Calculated properties

Q: What does r²SCAN give for the (10-11) surface of PrVGe3 [P63/mmc] (ending in 2 Ge over V)?
A: The E_vac − E_F is 4.7 eV.

Task: estimate the r²SCAN result for the (112̄0) surface plane of Sr₃RuC₃N₃ [P6₃/m] (outermost layer N, subsurface Sr (out of SrC), N, C (out of SrC), Sr and C).
Answer: E_vac − E_F 2.6 eV

Q: What does r²SCAN give for the (001) surface plane of Hf₂Sc₃Si₄ [P4₁2₁2] (outermost layer Sc, subsurface Sc and Si)?
A: The E_vac − E_F is 3.2 eV.

Task: estimate the r²SCAN result for the (0001) surface of LiDySn [P63mc] (ending in 4 Dy over Li).
Answer: E_vac − E_F 2.9 eV

Task: estimate the r²SCAN result for the (001) surface plane of Ir₃Rh₃V₂ [Amm2] (outermost layer 2 Ir, subsurface VIr).
Answer: E_vac − E_F 5.2 eV

Task: estimate the r²SCAN result for the (001) surface of CrFe2Rh [I4/mmm] (ending in 2 Fe over CrRh).
Answer: E_vac − E_F 4.3 eV

Task: estimate the r²SCAN result for the (100) surface plane of RhLaAsN [P4/nmm] (outermost layer RhLaAsN, subsurface RhLaAsN).
Answer: E_vac − E_F 2.9 eV

Task: estimate the r²SCAN result for the (100) surface plane of RhNb [P2/m] (outermost layer RhNb, subsurface Nb).
Answer: E_vac − E_F 4.5 eV

Task: estimate the r²SCAN result for the (110) surface of Mn3Ta2S8 [Pbam] (ending in Mn over S, S and Ta).
Answer: E_vac − E_F 5.0 eV

Q: What does r²SCAN give for the (103) surface plane of Co₂BaGe₂ [I4/mmm] (outermost layer Co, subsurface Ge)?
A: The E_vac − E_F is 3.9 eV.

Q: What does r²SCAN give for the (010) surface of La5Ni6In11 [Cmmm] (ending in 3 In over In)?
A: The E_vac − E_F is 4.0 eV.

Q: What does r²SCAN give for the (10-10) surface of SrCo2Al9 [P6/mmm] (ending in 2 Al over Co)?
A: The E_vac − E_F is 4.1 eV.

Task: estimate the r²SCAN+rVV10 result for the (100) surface plane of SnSr₂BaO [P4/mmm] (outermost layer SrSn, subsurface BaSrO).
Answer: E_vac − E_F 3.3 eV

Q: What does r²SCAN give for the (110) surface of ZrNi4In [F-43m] (ending in 2 Ni over ZrNi2In)?
A: The E_vac − E_F is 4.2 eV.

Q: What does r²SCAN give for the (40-1) surface of V3Se4 [C2/m] (ending in Se over VSe (out of VSe2) and V)?
A: The E_vac − E_F is 5.4 eV.

Q: What does r²SCAN give for the (100) surface plane of InPd₂Th₂ [P4/mbm] (outermost layer half a plane of In, subsurface Pd)?
A: The E_vac − E_F is 4.0 eV.

Task: estimate the r²SCAN result for the (112) surface plane of CmSi₂ [I4₁/amd] (outermost layer Si, subsurface Cm).
Answer: E_vac − E_F 4.0 eV

Task: estimate the r²SCAN result for the (101) surface plane of RhLaGe₃ [I4mm] (outermost layer half a plane of La, subsurface Ge).
Answer: E_vac − E_F 3.1 eV

Q: What does r²SCAN give for the (101) surface plane of Ti₂Sc₂SbAs [I4mm] (outermost layer Sb, subsurface Ti)?
A: The E_vac − E_F is 4.4 eV.

Q: What does r²SCAN give for the (101) surface plane of D022 Al₃V [I4/mmm] (outermost layer half a plane of Al, subsurface Al and V)?
A: The E_vac − E_F is 4.4 eV.

Q: What does r²SCAN give for the (001) surface of FeAl [P4/mmm] (ending in Fe over Al)?
A: The E_vac − E_F is 3.7 eV.

Q: What does r²SCAN give for the (100) surface of Cu3AsS4 [P-43m] (ending in half a plane of Cu over 2 S)?
A: The E_vac − E_F is 4.9 eV.

Q: What does r²SCAN give for the (001) surface of Ti4GeSi3 [P21/m] (ending in Ti over Si)?
A: The E_vac − E_F is 2.9 eV.

Task: estimate the r²SCAN result for the (110) surface plane of CoSc₂ [I4/mcm] (outermost layer Sc, subsurface 2 Co).
Answer: E_vac − E_F 3.1 eV